Simulation summary

formula & symmetry & system & functional & remark & ionization potential [eV] & measured \\
\hline
(010)-oriented BiCaCu surface & Pnma & 6.9 Å film & PBEsol+D3(BJ) & - & 3.59 & - \\
AuPS2 & - & neutral phosphorus vacancy (V_P) in a sheet, 32-atom cell & GGA-PBEsol & doubtful & 5.34 & - \\
(11-20)-oriented ordered MgSe0.5Te0.5 surface & R-3m & 10.0 Å film & TASK & - & 4.74 & - \\
YHSe2 & - & sheet & HSEsol & - & 6.61 & - \\
AgGaO2 & Pna21 & (010) surface, 14.2 Å film & PBEsol+D3(BJ) & - & 5.92 & - \\
Ni4ZnO5 & C2/m & (100) surface, 12.8 Å film & HSE & not the ground state; doubtful & 6.17 & - \\
Na3Ba3AsSb2 & - & (10-10) film, about 7 Å thick (on the ordered crystal's own axes) & mBEEF & - & 3.09 & - \\
Cd3MgS6Zn2 & - & (10-10) slab, about 12 Å thick ({11-20} on the underlying hexagonal axes), with Se for the outermost S & r²SCAN & - & 6.38 & - \\
NaAlH4 & I41/a & (101) surface, 4.5 Å film & DFT-LDA & - & 6.51 & - \\
(010)-oriented Ag2GeHgS3Se surface & Cm & 4.0 Å film & r²SCAN & - & 6.10 & - \\
(010)-oriented Cs2F4O2W surface & C2/m & 9.2 Å film & HISS & - & 7.65 & - \\
(110)-oriented Cl3FrTl surface & Fm-3m & 15.6 Å film & HSE & - & 6.71 & - \\
PbSnSTe & Cm & (010) surface, 8.6 Å film & r2SCAN+rVV10 & - & 4.66 & - \\
K2NiO2 & - & (110) slab, about 11 Å thick & r²SCAN & - & 4.30 & - \\
TiSn3S8 & P2/m & sheet, 2 layers & rev-vdW-DF2 & - & 6.60 & - \\
(100)-oriented ordered Hg0.6Zn0.4Te surface & Imm2 & 8.9 Å film & MS-B86bl & - & 4.96 & - \\
MgMn2O8 & - & ultrathin sheet & r2SCAN+rVV10 & - & 8.72 & - \\
KNO2 (potassium nitrite) & P21/c & (010) face, 9.5 Å film & DFT-LDA & - & 5.18 & - \\
Li2NbO3 & C2/m & (010) surface, 4.4 Å film & GGA-PBEsol & - & 4.81 & - \\
(100)-oriented Ag2GaInTe4 surface & I-42m & 9.4 Å film & HSE & - & 5.10 & - \\
SiC (carborundum) & R3m & ultrathin sheet, 3 layers & DFT-LDA & doubtful & 4.52 & SiC (phase not stated): ionisation energy = 6.46 eV (p-type; sum of electron affinity and band gap) \\
ZrW2O8 (zirconium tungstate) & - & oxygen-site arsenic (As_O) (1-fold site) in a sheet, 1 in 24 & HSE & doubtful & 7.11 & - \\
Hf4S8Se2V & Cm & ultrathin sheet, 2 layers & HSE06+D3(BJ) & doubtful: the reference from which the result counts may be unsound & 6.49 & - \\
(010)-oriented Ag2GeS4Sr surface & Pmn21 & 13.0 Å film & HSE & - & 6.38 & - \\
(11-20)-oriented AsBaO6V surface & P312 & 10.0 Å film & HSE & - & 8.40 & - \\
CsCdTlCl6 & P312 & (11-20) surface, 10.2 Å film & r2SCAN+D3(BJ)-ATM & - & 7.52 & - \\
WMo2Se4Te2 & Cm & sheet, 2 layers & rev-vdW-DF2 & doubtful & 5.59 & - \\
(010)-oriented Cu2SSe3SiZn surface & Cm & 7.7 Å film & HSEsol & - & 6.14 & - \\
MoReS4 & Pm & ultrathin sheet, 2 layers & r2SCAN+D3(BJ)-ATM & - & 4.87 & - \\
ScAg2InO4 & P-3m1 & (10-10) surface, 5.6 Å film & r²SCAN & - & 5.56 & - \\
PS2SeZn & C2/m & ultrathin sheet, 1 layer & rVV10 & - & 5.97 & - \\
(110)-oriented Ga2SeSi surface & I-42d & 4.0 Å film & r2SCAN+rVV10 & - & 5.49 & - \\